Computed values

| compound | symmetry | method | result |
|---|---|---|---|
| O3-NaRhO2 | - | DFT-r2SCAN | shear elastic modulus 76 GPa; modulus of elasticity 192 GPa |
| LiLaI4 | No. 88 | r2SCAN+rVV10 | calculated band gap 2.9 eV |
| WSeBr4 | No. 9 | DFT-r2SCAN | magnetic moment per atom 0.0 μB per atom |
| AgSrO2 | No. 63 | r2SCAN+rVV10 | volume per atom 16 A^3/atom |
| Sc3Ti2Sb3 | P63/mcm | DFT-PBEsol | volume per atom 20 A^3/atom |
| Ba3In9BiTe2 | I4/mmm | r2SCAN+rVV10 | volume per atom 33 A^3/atom |
| La3Ru2Ge3 | No. 63 | DFT-r2SCAN | spin polarization of the current (negative for minority spin) 0.0 %; lowest Drude plasma frequency in any crystal direction 1.21 eV; largest principal plasma frequency 2.43 eV; resistivity × mean free path (ρλ) 33.4 10⁻¹⁶ Ω m²; ρλ along the best axis 22.2 10⁻¹⁶ Ω m²; resistivity–mean free path product along the least favorable axis 59.8 10⁻¹⁶ Ω m² |
| beta-niobium oxynitride | - | DFT-r2SCAN | heat of formation -2.0 eV/atom |
| YCu2Al3 | No. 191 | DFT-r2SCAN | density 5.00 g cm⁻³; formation energy ΔEcp relative to the most competing phases -7 meV per atom; atomization energy per atom 4.26 eV/atom; electronic density of states at the Fermi level N(EF) 0.25 per eV per atom |
| NaTiNi2 | No. 225 | r2SCAN, from the optical spectrum | ħω_p (Drude) 5.34 eV |
| LiNbWO6 | No. 146 | DFT-r2SCAN | r2SCAN electronic dielectric constant 5.21 |
| TaP (tantalum phosphide) | No. 109 | HSE06 with spin-orbit coupling | absolute energy offset of the nearest Weyl/Dirac point from the Fermi energy in HSE06 0.04 eV; reciprocal-space spacing of the Weyl points (WPs) closest to the Fermi level with the HSE06 hybrid functional 0.041 Å⁻¹; min. Eg on a sphere around the nearest Weyl/Dirac node (HSE06) 0.023 eV; log10 conduction-band electron density (cm⁻³, HSE06, T = 300 K) 19.6 |